Formula, Space group, System, Method, Result
TlVAsO6, C2, -, hybrid DFT (HSE06), calculated smallest valence-to-conduction band separation at the same k-point 2.10 eV
Pd2Ag6Au, P42/mnm, -, DFT (r2SCAN), Ag–Ag nearest-neighbor distance 2.86 angstrom; nearest-neighbour bond length d(Pd–Ag) 2.86 angstrom; nearest-neighbour bond length d(Pd–Au) 2.86 angstrom
SrCaGe2O6, C2/c, -, DFT (r2SCAN), V_zz(Sr) 8.48 ×10²¹ V/m²; strontium electric field gradient (EFG) asymmetry parameter 0.77; abs(C_Q) for Sr 62.5 MHz; highest-frequency Sr NQR line 9.90 MHz; V_zz(Ca) -5.60 ×10²¹ V/m²; calcium electric field gradient (EFG) asymmetry parameter 0.07
Sr2ScWO6, P-1, -, r²SCAN+U, shear modulus 54.8 GPa; Young's modulus 148 GPa; Poisson's ratio 0.35; density 6.40 g/cm3; hydrostatic bulk modulus 163 GPa; A_U 2.4
Ti3Nb, P63/mmc, -, DFT (r2SCAN), volume-specific absorption cross-section σ_abs/V of a small sphere in H₂O (400–700 nm) 12 μm²/μm³; volume-specific absorption cross-section σ_abs/V of a small sphere in H₂O (700–1350 nm) 3.4 μm²/μm³
ScHf2AuN, P4/mmm, -, DFT (r2SCAN), electronic density of states at the Fermi level N(E_F) 0.32 per eV per atom
Ba2H3Br, P-3m1, -, DFT (r2SCAN), in-plane (ab) hole effective mass 0.33 m_0; m_h* along c 32 m_0
Ti3CuZn12, P4/mmm, -, DFT (r2SCAN), volume per atom 14 Å³/atom
Ca3SiO5, P63mc, -, DFT (r2SCAN), m_h* along c 0.60 m_0
GdRuO3, Pnma, -, DFT (r2SCAN), m_e* along a 2.7 m_0; electron effective mass along the c axis 3.1 m_0; electron effective mass m_e* along the b direction 3.4 m_0
InGa7N8, Cm, -, DFT (r2SCAN), average atomic basin volume of indium from Bader analysis 13.8 Å^3; average atomic basin volume of gallium from Bader analysis 9.4 Å^3; average atomic basin volume of nitrogen from Bader analysis 13.7 Å^3
PuSi, Pnma, -, DFT (r2SCAN), Fermi-level DOS including spin-orbit effects 0.75 per eV per atom
Sr2NiSn3, Fmmm, -, DFT (r2SCAN), calculated band-gap energy (incl. SOC) 0.00 eV
La2NiPtO6, C2/m, -, r²SCAN+U, Ni spin moment magnitude (with SOC) 1.66 Bohr magnetons
NaAg2GeF8, P2/m, -, r²SCAN+rVV10, E_form -2.2 eV atom⁻¹
V4GeC2S, P-6m2, -, DFT (r2SCAN), V_zz(Ge) -17.4 ×10²¹ V/m²; germanium electric field gradient (EFG) asymmetry parameter 0.00; abs(C_Q) for Ge 82.3 MHz; highest-frequency Ge NQR line 13.7 MHz; V_zz(C) 0.38 ×10²¹ V/m²; carbon electric field gradient (EFG) asymmetry parameter 0.00
Y6Ir5Zn, Immm, -, DFT (r2SCAN), average atomic basin volume of yttrium from Bader analysis 14.1 Å^3; average atomic basin volume of iridium from Bader analysis 27.6 Å^3; average atomic basin volume of zinc from Bader analysis 20.4 Å^3
Sc12Co6Zn, Im-3, -, DFT (r2SCAN), electronic density of states at the Fermi level N(E_F) 0.91 per eV per atom
BaCaAl2, Cmcm, -, DFT (r2SCAN), mean net atomic charge of Ba from Bader analysis 1.06 e; mean net atomic charge of Ca from Bader analysis 0.74 e; mean net atomic charge of Al from Bader analysis -0.90 e
Sc4AuC2P, P-6m2, -, DFT (r2SCAN), "L* value 78; a* coordinate in CIELAB color space -5; CIELAB b* (+ yellow, − blue) 0.00; metric chroma C*_ab 5"
Pd3S8, R-3, -, DFT (r2SCAN), Re(ε) at 633 nm -3.5; imaginary relative permittivity (2nk) at 633 nm 5.4
Am2MoN4, Fddd, -, DFT (r2SCAN), Am spin moment magnitude (with SOC) 5.23 Bohr magnetons; net spin magnetisation including spin-orbit coupling 11.69 μB per formula unit
CsCoScTe3, Cmcm, -, r²SCAN+rVV10, electron effective mass along the c axis 0.69 m_0; m_e* along a 2.2 m_0; electron effective mass m_e* along the b direction 42 m_0
Zr4NbNi4P4, I4/m, -, DFT (r2SCAN), interband ε_2 at 3 eV 14; interband ε_2 at 5 eV 11
CoPdCl4, C2/c, -, r²SCAN+U+rVV10, electron effective mass at 7° from the a axis 0.90 m_0; electron effective mass m_e* along the b direction 5.5 m_0; electron effective mass in a direction tilted 7 degrees from the perpendicular to the ab plane 7.6 m_0
Cs2ZnPo2, Ibam, -, r²SCAN shifted to the HSE06 gap with spin–orbit coupling, index of refraction along a at a wavelength of 589 nm 2.73; refractive index along the b axis at 589 nm 2.78; n_c(589 nm) 3.08
Na3Sc3ZrSe8, R-3m, -, DFT (r2SCAN), in-plane (ab) hole effective mass 0.38 m_0; m_h* along c 7.5 m_0
TmRu4B4, I41/acd, -, DFT (r2SCAN), abs(C_Q) for B 0.426 MHz; highest-frequency B NQR line 0.237 MHz
ScNi4Pt, F-43m, -, DFT (r2SCAN), single-crystal elastic constant C11 310 GPa; single-crystal elastic constant C12 134 GPa; single-crystal elastic constant C44 98.6 GPa
RaLuF5, C2/c, -, r²SCAN with spin–orbit coupling, VB spin splitting 0.00 meV; α (VB spin splitting) 0.00 eV Å; spin-splitting energy ΔE (CB) 0.00 meV; CB spin-splitting coefficient α 0.00 eV Å
NaSbSe2, C2/c, -, r²SCAN+rVV10, electron occupation of the 5s subshell per antimony atom 1.8; VBM-referenced center of mass of the occupied Sb 5s partial DOS -8.81 eV; electron occupation of the 5p subshell per antimony atom 2.5; electron occupation of the 4p subshell per selenium atom 4.7; VBM-referenced center of mass of the occupied Se 4p partial DOS -2.59 eV
Pd2In2Sn, Pmmn, Sn-119 Moessbauer spectrometry, DFT (r2SCAN), Sn Mössbauer isomer shift with respect to CaSnO3 or SnO2 1.95 mm/s; nuclear quadrupole splitting of Sn -0.65 mm/s; V_zz(Sn) 7.23 ×10²¹ V/m²; tin electric field gradient (EFG) asymmetry parameter 0.73